all-electron r2SCAN ΔSCF on r2SCAN+rVV10 geometries gives a Sb atom (bonded to 3 I) of gaseous antimony triiodide (SbI3) (isolated molecule) (remark: its lab check passed, but lacked some of these elements) a Sb 3d5/2 BE shift from Sb with 3 bonded H neighbors in SbH3 vapor of 1.06 eV.